compound	symmetry	case	functional	remark	result
O vacancy decorated with 2 H atoms near the amorphous La2O3/amorphous SiO2 interface	-	a-La2O3 side of interface 1, d = 0.5 Å	DFT-r2SCAN	one site in one model; the passivant doesn't stay bonded at the defect; this method missed its lab check	O-H bond length, charge state +4 0.967 angstrom; harmonic O-H stretch wavenumber, charge state +4 3738 cm^-1; O-H stretch wavenumber with anharmonic correction, charge +4 3565 cm^-1; harmonic O–²H stretching frequency, charge state +4 2721 cm^-1; O-D stretch frequency including anharmonicity, defect charge +4 2629 cm^-1
tungsten hemicarbide (W2C)	#162	Sb diffusing by the vacancy mechanism, W-site substitutional–vacancy pair, vacancy also on the W site	RPBE on r²SCAN geometries	not checked against measurements; activation energies built on it missed their lab check	activation energy for migration within the (001) plane 3.67 eV; upper limit on the migration energy for diffusion in all three dimensions 3.86 eV; highest saddle-point energy for solute jumps, relative to the most stable solute–vacancy pair 3.67 eV
alpha-germanium	-	Sn–H complex (Sn_Ge–H_i), at the measured lattice, charge 0, spin 1/2, about C3v symmetry, nucleus: Ge with 3 Ge at 2.43 to 2.45 Å and 1 Sn at 2.60 Å, 2.6 Å from the atom with the most spin, mean of 3 alike	DD-PBE0 on HSE06 geometries	this charge is never the stable one; sensitive to the k-mesh	Voronoi atomic spin population ρ 0.033 electrons
nickel monosilicide (NiSi)	#62	Hf randomly substituted for Si, 24% of Si sites, equivalent to 12.0 per 100 total lattice sites, no thermal vibrations, isotropic average	r²SCAN + Kubo-Greenwood on PBEsol geometries	the lattice partly rebuilt itself on relaxing; a cell changed shape, which a film might not allow; not fully relaxed	residual resistivity ρ0 211 uOhm cm; ρ_res/c (c = defect concentration) 18 μΩ cm per % of sites
bare β-Ga2O3(010)	-	ordered monolayer of the carboxylic acid C7H6O2 (R-COOH → RCOO* + H*, R = phenyl, H* on a surface anion), 2.91 molecules per nm², 2 per cell	rev-vdW-DF2	this kind of calculation missed its lab check; such tilts were far too large	average chain tilt angle with respect to the surface normal 15.5 degrees
diamond cubic Si	Fd-3m	Se on Si's site next to interstitial Ni, net spin 1 μB at charge +1 and 0 μB at charge 0	DFT-HSE06	such values missed their lab check	Franck–Condon shift dFC in charge state +1, from the geometry of charge state 0 0.05 eV; Huang–Rhys factor on the q = +1 potential energy surface, starting from the q = 0 structure 3.3; effective vibrational energy ħΩ of the charge +1 state along the +1/0 configuration coordinate 16 meV; Franck–Condon shift dFC in charge state 0, from the geometry of charge state +1 0.04 eV; Huang–Rhys factor on the q = 0 potential energy surface, starting from the q = +1 structure 3.5; effective vibrational energy ħΩ of the charge 0 state along the +1/0 configuration coordinate 12 meV
amorphous indium-gallium oxide (1:5 In:Ga)	-	O atom (neighbours Ga at 1.83 Å (which has 4 O), Ga at 1.95 Å (5 O), Ga at 2.00 Å (4 O), In at 2.62 Å (6 O)), pristine, quenched model 5, 1 eV broadening, energies calibrated against the measured ZnO peak	r²SCAN with half a core hole	such values missed their lab check; a learned potential made the glass	O K-edge absorption onset at a cross section of 0.25 Mb 532.55 eV; center of gravity of the O K-edge absorption from 528 to 548 eV 539.30 eV; X-ray absorption peak energy Ep (O K edge, 1st of 3 peaks) 535.3 eV; energy of the 2nd of 3 maxima in the oxygen K-edge X-ray absorption spectrum 541.0 eV; O K-edge XANES peak position (peak 3 of 3) 542.9 eV
the reaction HCHO* → HCO* + H* on Si-terminated HfSi(210) (axes b < c < a)	-	-	optB88-vdW//rev-vdW-DF2	not checked against measurements	reaction energy at infinite separation of the adsorbed species 0.24 eV
amorphous indium-gallium oxide (1:1 In:Ga)	-	O atom (neighbours Ga at 1.99 Å (which has 5 O), In at 2.15 Å (5 O), In at 2.18 Å (6 O), In at 2.45 Å (5 O); 2.8 Å from the defect) at an O vacancy (charge +2; the missing O was bonded to 3 In; nearest metals In at 2.7 Å, In at 2.7 Å, Ga at 2.8 Å, In at 2.9 Å and In at 3.2 Å)	LAK ΔSCF on r²SCAN geometries	not checked against measurements; a learned potential made the glass; without the cell's charged background, about 0.2 eV higher per unit of positive charge	core-electron binding energy shift ΔCEBE of O 1s from the O mean in the defect-free film -0.12 eV
MeOH adsorbed on GaAs(100)-(2×2), ending in As-S pairs	-	coverage 0.78 per nm², intact	r²SCAN+rVV10	-	Q_Bader(adsorbate), net -0.02 e; vacuum energy level shift on adsorption -0.32 eV
Hf(NH)I3* → Hf(NH)I2* + I* on Hf/N-terminated HfN(100)	-	-	harmonic transition-state theory on RPBE//rev-vdW-DF2	-	base-10 logarithm of the forward reaction rate constant in s⁻¹ at 200 °C 6.7; base-10 logarithm of the forward reaction rate constant in s⁻¹ at 300 °C 7.7; base-10 logarithm of the forward reaction rate constant in s⁻¹ at 400 °C 8.5; log10 of the reverse rate coefficient in s⁻¹ per surface site at 300 °C, for unit coverages of the reacting species 9.3
initially bare Ag(111), after adsorbing 13.9 O per nm²	-	0.86 nm² cell	r²SCAN+rVV10	a rebuilt layer, which a real surface needn't reach	q_O from Bader charge analysis, averaged over added O with 4 Ag in the first coordination shell -0.99 e; mean O-Ag bond length for added O bonded to 4 Ag 2.171 angstrom
cadmium(II) telluride (CdTe)	#216	under uniaxial compression along [110], all other stress components relaxed	DFT-r2SCAN	-	minimum Christoffel stiffness over all directions and polarizations (8% strain in compression) 2.8 GPa; minimum Christoffel stiffness over all directions and polarizations (10% strain in compression) 1.1 GPa
(111) facet of Y2O3 in the bixbyite structure, hydroxylated to 3.1 bridging OH per nm²	-	O atom (in C2H3O2; bonded to C, and to Y of the surface) of reacted acetic acid (split into C2H3O2 (on Y) and H (on O)), adsorbed at a surface density of 0.52 × 10¹⁴ per cm²	r²SCAN ΔSCF on r²SCAN+rVV10 geometries	not checked against measurements; other products may be lower	chemical shift ΔEb of the oxygen 1s binding energy relative to oxygen bonded to carbon in AcOH vapour -2.14 eV; initial-state component of the O 1s binding energy shift with respect to O bound to C in gaseous AcOH -0.47 eV; final-state term of ΔBE(O 1s) vs. gas-phase AcOH (reference O bonded to C) -1.67 eV
SiMe4 adsorbed on bare Pt(111)	-	molecular adsorption, coverage 0.94 nm⁻²	r²SCAN+rVV10	-	shortest H(adsorbate)-Pt(surface) bond length 2.27 angstrom; largest change in C–H bond distance upon adsorption 0.018 angstrom
HfO2(-111) (monoclinic, chlorinated surface, 9.2 Cl/nm²)	-	reaction Hf(CNCH3)2* + 4 Cl* → Hf vacancy + HfCl4(CNCH3)2(g) at a top Hf atom (originally bonded to 4 O and 3 Cl), cell area 1.31 nm²	r²SCAN+rVV10	not checked against measurements; a state may be metastable; includes the strain of a crowded layer; may include a rearrangement of the surface	etch product desorption energy 2.19 eV
bare AlN(10-10) surface	-	reaction H2 → H* + H* (dissociative adsorption), surface supercell of 0.93 nm²	rev-vdW-DF2//r²SCAN+rVV10	r2SCAN+rVV10 missed its lab check on barriers	ΔE‡ (from the adsorbed state) 0.02 eV; saddle-point energy relative to the separated reactants -0.20 eV; reverse barrier 1.05 eV
Ru(0001)-p(2×2)-O (θ = 1/4, hcp sites)	-	surface Ru atom (bonded to 9 Ru, and to 2 C of the adsorbate; 1.0 Å below the adsorbate-free surface's top heavy atom) beside intact adsorbed Pt(MeCp)Me3, adsorbed at a surface density of 0.99 × 10¹⁴ per cm²	PBEsol ΔSCF on r²SCAN+rVV10 geometries	its lab check passed, but had no case like this; partly dissociated, with a bond stretched by over 18%	Ru 3d5/2 core-level binding energy relative to EF (calibrated against one experimental peak) 279.64 eV; XPS chemical shift of Ru 3d5/2 from the substrate component -0.35 eV
SiH3N(CH3)2 adsorbed on Si-terminated CoSi2(111) precovered with 9.0 Cl per nm²	-	1.12 nm² cell	rev-vdW-DF2	the surface itself rearranges; may include a further rebuilding of the surface	intra-adsorbate C–N bond length 1.45 angstrom; intra-adsorbate N–Si bond length 1.74 angstrom; max. Si-H bond length (adsorbate) 1.50 angstrom
amorphous gallium-zinc oxide (1:2 Ga:Zn)	-	Ga atom (bonded to 4 O; 3.41 Å from the defect) at an O vacancy holding one H (charge +1; as H on metal; the missing O was bonded to 1 Ga and 2 Zn; nearest metals Ga at 1.8 Å, Zn at 1.9 Å, Zn at 2.6 Å, Zn at 3.4 Å and Ga at 3.4 Å)	DFT-r2SCAN	not checked against measurements; a learned potential made the glass; without the cell's charged background, about 0.2 eV higher per unit of positive charge; with the core hole its sign may differ	initial-state Ga 1s core-level shift (CLS) from the mean Ga binding energy in the defect-free film 0.36 eV; Ga 1s binding energy shift in the initial-state approximation, relative to the same atom without the defect 0.07 eV
Si-C bond rupture in the SiF3-CH2F model cluster by F⁻(aq), representing a pristine or plasma-processed low-k film	-	with 3 extra explicit water molecules and 1 M etchant, via an associative route	ωB97M-V/SMD//B3LYP-D4	this method missed its lab check	Gibbs energy of activation at 25 °C taken as the largest increase from the reactants or any preceding minimum 119.6 kJ mol⁻¹; log10 of the Eyring rate constant per bond (s⁻¹) at 25 °C and 1 M etchant -8.2; base-10 logarithm of the second-order rate constant per bond in L/(mol·s) from the Eyring equation at 25 °C and infinite dilution -1.8
interstitial Ir in amorphous AlN	-	total charge -1, EF halfway between the band edges, sample mean over cells with the metal at each cell's lowest-energy site	r²SCAN+rVV10 on r²SCAN geometries	not checked against measurements; a learned potential made the glass	solution energy relative to bulk Ir 2.35 eV; insertion energy relative to an isolated Ir atom -5.23 eV
amorphous multicomponent oxide with In, Ga and Zn cations in a mole ratio of 4:2:3	-	O atom (neighbours Ga at 1.82 Å (which has 2 O), Zn at 1.97 Å (4 O), In at 2.10 Å (5 O); 2.95 Å from the defect) at an O vacancy holding one H (charge 0; as H on metal; the missing O was bonded to 1 In, 1 Ga and 1 Zn; nearest metals Ga at 2.1 Å, Zn at 2.2 Å, In at 2.5 Å, Zn at 3.0 Å and Zn at 3.5 Å)	LAK on r²SCAN geometries	not checked against measurements; a learned potential made the glass; it may ionize in a larger cell; this form is never the stable one in HSE06	isotropic component of the ¹⁷O hyperfine tensor -61.6 MHz; ¹⁷O hyperfine principal value (smallest in magnitude) -47.7 MHz; intermediate-magnitude ¹⁷O A-tensor principal component -48.1 MHz; ¹⁷O hyperfine tensor eigenvalue of greatest magnitude -89.2 MHz
wurtzite gallium mononitride	-	Mn–vacancy complex (Mn_Ga–V_Ga), charge 0, spin 5/2, about Cs symmetry, nucleus: Ga with 4 N at 1.93 to 1.95 Å, 4.51 Å from the atom with the most spin, mean of 2 alike	DD-PBE0 on HSE06 geometries	may be spin-contaminated; the isotropic part lacks core polarization	A_iso(⁶⁹Ga) -19.1 MHz; dipolar hyperfine coupling T(⁶⁹Ga) (A∥ = A_iso + 2T) -0.16 MHz
SiH3SiH2 adsorbed on the (110) face of molybdenum already covered with 2.3 cyclopentadienyl ligands per square nanometer	-	A = 1.75 nm²	rev-vdW-DF2	an adsorbate has partly split; an adsorbed state may be short-lived	adsorbate net charge from Bader charge analysis -0.99 e; Δφ on adsorption 0.28 eV; maximum harmonic vibrational wavenumber of the adsorbate 2077 cm^-1
disilicon dinitride oxide (Si2N2O)	#36	F-for-O substitution, μ_tot(q = 0) = 1 μB, μ_tot(q = -1) = 0 μB, q = 0 in a metastable atomic configuration	DFT-r2SCAN	one charge is never the lowest (negative U); it has rearranged away from the named sites; such energies were too low in their lab check	vertical photoluminescence energy for electron capture at charge 0 0.10 eV; vertical photoionization energy for electron emission from charge state -1 5.12 eV; photon energy of vertical emission on hole capture at charge -1, if radiative 0.50 eV; vertical photoionization energy for hole emission from charge state 0 5.53 eV
P6_3mc GaN with a substitutional As_N concentration of 6.1×10²⁰ cm⁻³ (1.39% of N sites)	-	without spin-orbit coupling, periodic arrangement of neutral dopant atoms, undoped bulk r2SCAN cell dimensions	LAK on r²SCAN geometries	not checked against measurements	valence-band shift ΔEv relative to the undoped crystal, aligned at the host cores 0.054 eV; valence-band-edge spectral weight after doping 94 %; atom-projected weight of As at the valence band edge EV 8.8 %; ΔE_CBM (doped minus undoped, host cores aligned) 0.037 eV; Bloch character retained by the conduction band edge 98 %; projection of the CBM state onto As 0.4 %
RuAl	Pm-3m	Ca migration by the vacancy mechanism, on Al's site, paired with a vacancy of Al	PBEsol on r²SCAN geometries	not checked against measurements; an upper bound; activation energies built on it missed their lab check	3D migration barrier 3.72 eV; highest saddle-point energy for solute jumps, relative to the most stable solute–vacancy pair 2.49 eV
HfF4(-111)	-	reaction Hf(NMe2)* + F* + HNMe2(g) → Hf(NMe2)2* + HF(g) at a top Hf atom (originally bonded to 6 F), cell area 1.78 nm²	ωB97M-V//r²SCAN+rVV10	not checked against measurements; a state may be metastable	reaction energy ΔE for taking up the ligand 0.91 eV
Pd2Al3	P-3m1	free-standing 0.76 nm diameter [2-1-10] nanowire, 12 atoms per repeat, as Al7Pd5	PBEsol + non-self-consistent spin-orbit coupling on rescaled r²SCAN geometries	partly reconstructed from the ideal cut	density of states at the Fermi level 0.452 states/(eV atom)
H2Se adsorbed on bare C54-TiSi2(001)	-	coverage 0.64 per nm², reacted: split into SeH (on Si and Ti) and H (on Si and Ti), 1 Se-H bond opened	optB88-vdW	not checked against measurements; the thin slab distorts; the surface is metastable, as it has a lower form; other products may be lower	reactive adsorption energy relative to the gas-phase molecule (negative = exothermic) -1.92 eV
A-type lanthanum sesquioxide	-	N–Zr complex (N_O–Zr_La), charge -2, on the O site with 6 La at 2.73 Å, atom: Zr with 1 N at 2.09 Å and 4 O at 2.09 to 2.41 Å, part of the defect	r²SCAN ΔSCF	such values missed their lab check, which had only other elements	Zr 3d XPS chemical shift vs. Zr on the La site (q = +1) -2.49 eV; initial-state component of the Zr 3d XPS chemical shift, referenced to zirconium substituting for lanthanum in the +1 charge state -1.61 eV; final-state contribution to the Zr 3d core-level shift relative to Zr on the La site in charge state +1 -0.88 eV